First-principles data

PET-OMAD-S (machine-learned potential) run on orthorhombic IrCuAl in Imma, No. 74 finished: bulk modulus K = 200 GPa
SOGGA11 run on tetragonal Ru2Co11NiZn2 in I4/mmm, No. 139, +1% equibiaxial strain in (001) finished: magnetic moment per atom = 0.7 μ_B/atom
WC run on high tridymite (SiO2), strained +2.25% in shear between [11-20] and [0001] finished: calculated bandgap = 5.6 eV; vs observed: unstrained SiO2 (phase not stated): band gap 9.0 eV (300 K)
GGA-PBEsol run on rhombohedral Zr2Co3Ni in R-3m, No. 166, +1.5% equibiaxial strain in (10-10) finished: calculated bandgap = 0.0 eV
SevenNet-l3i5+D3(BJ) (machine-learned potential) run on rhombohedral AuScO2 in R-3m, No. 166 (remark: without LO-TO splitting) finished: highest Γ-point phonon frequency = 611 1/cm
LDA run on cubic Cu2ZnO4 in Fd-3m, No. 227 finished: magnetic moment per atom = 0.4 μ_B/atom
r²SCAN run on β-NiMn, +1% uniaxial strain parallel to [001] finished: density of states N(E) averaged over approximately E_F ± 0.2 eV = 0.520 states/eV per atom, mean Fermi speed = 4.209 10⁵ m/s, spin polarization P close to the Fermi level = -38.22 %, largest single-site spin moment (m_max) = 3.876 μ_B, E_strained − E_unstrained = 0.398 meV per atom, uniaxial normal stress (compression negative) = 0.711 GPa
rVV10 run on triclinic Ga2Te2ClBr in P-1, No. 2, P-1 ordered phase, 50% dissimilar pairs finished: formation energy from the elements = -0.7 eV/atom